First-principles data

* tetragonal (P42/nmc) Hf₀.₂₅Zr₀.₇₅O₂ doped with 3.12 at.% Ce (cation basis), stress-free, Zr₂₄Hf₇CeO₆₄ SQS supercell, one configuration: HSE06 on r²SCAN+rVV10 geometries (remark: the same calculation in r2SCAN+rVV10 missed its lab check) relative energy (polar Pca2_1 phase = 0) 36.2 meV per formula unit
* gaseous OsOCl⁻, singlet, anion of: chlorooxoosmium: B2GP-PLYP-D3(BJ)//ωB97X-D3(BJ) ΔE_elec(triplet − singlet) 0.31 eV, quintet energy relative to the singlet without ZPE or thermal corrections 0.65 eV
* (101) surface of α-cristobalite SiO₂ with 4.9 Si–H bonds per nm², aniline adsorbed, slab cell with a surface area of 1.63 nm²: rev-vdW-DF2//r²SCAN+rVV10 (remark: not checked against measurements) energy change on adsorption of the intact molecule (negative if bound) -0.42 eV
* 4H-carborundum (space group P6₃mc, no. 186), Sb_C center, 4H phase, 1×10²⁰ cm⁻³ defects on C h sites, charge state +1, without free-carrier scattering: HSE06 (partly with r²SCAN force constants) + T-matrix and Boltzmann transport (remark: the same calculation in r2SCAN missed its lab check on dopants that give free carriers; the defect's scattering is probably a little low; from a small supercell, whose images affect the defect strongly) mean phonon relaxation rate due to defect scattering at 2 THz 1.9 ns⁻¹, mean phonon relaxation rate due to defect scattering at 3 THz 25 ns⁻¹, mean phonon relaxation rate due to defect scattering at 4 THz 620 ns⁻¹, mean phonon relaxation rate due to defect scattering at 6 THz 81 ns⁻¹, mean phonon relaxation rate due to defect scattering at 8 THz 120 ns⁻¹, mean phonon relaxation rate due to defect scattering at 12 THz 110 ns⁻¹
* SiCl₄ + HN(CH₃)₂ → SiCl₃N(CH₃)₂ + HCl TS (protolysis, gas phase), S = 0 pathway: ωB97X-D3(BJ) forming H–Cl bond length 1.78 angstrom, Mayer bond order between the bond-forming H and Cl atoms 0.39
* amorphous HfO₂ film surface with an areal OH density of 6.7/nm², reaction [C2H5O]* + HfI4 → I* + [C2H5O]HfI3 at a full inhibitor layer of ethanol (bound by EtOH + OH* → C2H5O* + H2O; 5.9 per nm²), 1.19 nm² surface unit cell, gas-phase pressure of 10 Pa: transition-state theory on r²SCAN+rVV10 (remark: not checked against measurements; from a constrained structure, not a true saddle; in the adsorbed product the ligand only bridges to the surface; one patch of a glass that a learned potential made; other bonds change too; the products lie above the transition state; with estimated vibrations) log10 of the net rate per site in s⁻¹ at 150 °C, ignoring competing reactions 2.0, log10 of the net rate per site in s⁻¹ at 250 °C, ignoring competing reactions 1.2, log10 of the net rate per site in s⁻¹ at 350 °C, ignoring competing reactions 0.7
* perovskite CaTiO3, (001) film clamped to the lattice of SrVO3, space group P21/m: r²SCAN+rVV10 (remark: not checked against measurements) effective coordination number (ECN) of titanium 6, maximum Ti displacement from the ideal position 0.00 angstrom, maximum O displacement from the ideal position 0.44 angstrom
* amorphous In-Ga-Zn oxide (In:Ga:Zn = 1:1:4), nearest metal to an H on metal at an O vacancy holding one H (charge +1): LAK ΔSCF on r²SCAN geometries (remark: not checked against measurements; a learned potential made the glass; some sites include a lasting rearrangement of the glass) 1-standard-deviation spread of the Ga 2p XPS chemical shift over the 5 sites at which that atom is gallium 0.20 eV, 1-standard-deviation spread of the Zn 2p XPS chemical shift over the 6 sites at which that atom is zinc 0.17 eV
* BaF₂(111) surface, reaction Ba* + 2 F* + 2 PEt3(g) → Ba vacancy + BaF2(PEt3)2(g) at a top Ba atom (originally bonded to 7 F), A = 1.48 nm² per surface cell: RPBE//r²SCAN+rVV10 (remark: not checked against measurements) overall energy of reaction per atom etched 3.81 eV
* low-density a-InGaZnO₄ (ρ = 4.75 g/cm³), Zn atom (bonded to 4 O; 3.30 Å from the defect) at an O vacancy holding one H (charge +1; as H on metal; the missing O was bonded to 2 In and 1 Ga; nearest metals Ga at 1.7 Å, In at 2.1 Å, Zn at 3.3 Å, In at 3.4 Å and In at 3.6 Å): LAK on r²SCAN geometries (remark: such values missed their lab check; a learned potential made the glass; includes a lasting rearrangement of the glass) ⁶⁷Zn quadrupole coupling C_Q (eQV_zz/h) -30.3 MHz
* amorphous Ta₂O₅ film surface with an areal OH density of 4.7/nm², reaction MoO2Br2 → MoO2Br* + Br*, slab cell with a surface area of 1.27 nm²: HSE06-D3(BJ)//r²SCAN+rVV10 (remark: r2SCAN+rVV10 missed its lab check on barriers; a higher saddle may lie on the way; includes a surface proton's move; one patch of a glass that a learned potential made; other bonds change too; the saddle may be that of another motion; the slab has a lower form) ETS − EIS, with the adsorbed state as initial state (IS) 0.12 eV
* the reaction CH3O* → HCHO* + H* on Si-terminated PtSi(011) (axes b < a < c): RPBE//rev-vdW-DF2 (remark: not checked against measurements) ΔE of reaction with adsorbates at infinite separation 0.17 eV
* β-gallia, Ni_Ga center, 6-fold O-coordinated Ga site, mean distance 2.00 Å, total magnetic moment 0 μB for q = +1 and 1 μB for q = 0: r²SCAN + one-dimensional multiphonon theory with HSE06 coupling (remark: from an extrapolated curve; other routes probably dominate; such values missed their lab check badly, and real capture can be far faster) σn (direct multiphonon, 300 K, q = +1) 2.7e-19 cm²
* single Bi atom on freestanding 1H-phase WSe₂ monolayer with two Se vacancies on opposite faces at nearest sites, at the relaxed adatom position: r²SCAN+rVV10 atoms-in-molecules (AIM) charge on Bi 0.18 e, Hirshfeld moment on Bi 0.28 μ_B, total spin moment of the cell 1 μ_B, minimum Bi–W distance 2.86 angstrom
* the gas-phase oxidative addition Rh(CH2CHCH2)(CO)2 + H2 → RhH2(CH2CHCH2)(CO)2: ωB97X-D3(BJ) (remark: a species has a lower, rearranged form) cleaved H-H bond distance in the product 1.92 angstrom, bond order (Mayer) of the cleaved hydrogen–hydrogen bond in the reaction product 0.05, product Rh-H bond length (bond formed by the reaction) 1.57 angstrom, Hirshfeld charge at the Rh center of the product 0.24 e
* diamond cubic elemental silicon (space group Fd3̄m, no. 227), (Naᵢ + Pt_Si) complex, net spin moment: 0 μB for charge +1, 1 μB for charge 0: HISS (remark: the spin is unsure; such values missed their lab check) Franck–Condon relaxation energy in charge state +1 after a vertical transition from charge state 0 0.18 eV, Huang–Rhys factor for lattice relaxation after the charge-state change 0 → +1, evaluated in charge state +1 10, effective phonon energy ħΩ in charge state +1, along the +1/0 configuration coordinate 17 meV, Franck–Condon relaxation energy in charge state 0 after a vertical transition from charge state +1 0.17 eV, Huang–Rhys factor for lattice relaxation after the charge-state change +1 → 0, evaluated in charge state 0 14, effective phonon energy ħΩ in charge state 0, along the +1/0 configuration coordinate 12 meV
* 4H-SiC (P63mc) with Sb on 2.08% of the Si sites (1.0×10²¹ cm⁻³), periodic array of neutral dopants, site beside 4 C (hexagonal), at the undoped r2SCAN lattice, site symmetry 3m, no spin-orbit coupling: LAK on r²SCAN geometries (remark: not checked against measurements; another form is close in energy, and other methods may prefer it) dopant scattering strength for electrons 0.00 eV from the band edge at scattering vector 1.18 Å⁻¹, as rms matrix element times cell volume 18 eV Å³
* tungstic oxide (WO₃) (space group P2₁/c, no. 14), Gd_W center: r2SCAN meta-GGA N_unpaired (excluding 4f, q = -2) 1, N_unpaired (excluding 4f, q = -3) 0.0
* the gas-phase dissociative ionization e⁻ + HfCl2(OiPr) → HfCl2⁺ + OiPr + 2 e⁻: ωB97M-V//ωB97X-D3(BJ) (remark: not checked against measurements) thermochemical threshold at 0 K 12.85 eV
* Mo(CH2CHCH2)Cp(CO)2 adsorbed on Mo(111): r²SCAN+rVV10//rev-vdW-DF2 (remark: the same calculation in rev-vdW-DF2 missed its lab check on binding energies; some starts fell apart, so it may be short-lived) free energy of adsorption with harmonic vibrational contributions at 200 °C and 10 Pa -3.07 eV, free energy of adsorption with harmonic vibrational contributions at 300 °C and 10 Pa -2.73 eV, free energy of adsorption with harmonic vibrational contributions at 400 °C and 10 Pa -2.40 eV
* bare MgO(100), etch step CF3I(g) → CF3 (on 2 Mg and 1 O) + I (on 2 Mg) (CF3I breaking its C-I bond), 1.41 nm² cell: RPBE//r²SCAN+rVV10 (remark: not checked against measurements) energy change on adsorption of the intact reactant (negative if bound) 0.26 eV, E_rxn (product minus isolated reactants) -0.58 eV
* rhombohedral lanthanum aluminum oxide (space group R3̄c, no. 167), Sb_La center: r²SCAN with HSE06 band edges ZPL (e⁻ capture at q = +2) 3.73 eV, Franck–Condon relaxation energy on electron trapping by the +2 charge state 1.74 eV, mean phonon energy of the q → q − 1 electron-capture transition with q = +2 58 meV, lower bound on the Huang–Rhys factor S for electron capture in charge state +2 30.1, classical ΔEb for nonradiative electron capture at charge +2 0.56 eV, emission bandwidth at room temperature for electron capture by a center of charge +2 0.83 eV
* monoclinic zirconium oxide (space group P2₁/c, no. 14), (N_O + Cl_O) complex, charge state +3, 3-fold coordinated O site, C1 symmetry: PBEsol at r²SCAN's lattice nitrogen–oxygen bond distance in the defect center 1.373 angstrom
* hexagonal rhenium diboride: r²SCAN + Boltzmann transport (remark: this method missed its lab check) a-axis phonon-limited resistivity at 673 K 33.8 micro-ohm cm, electron-phonon resistivity at 673 K along [001] 8.84 micro-ohm cm, direction-averaged phonon-limited resistivity at 673 K 17.4 micro-ohm cm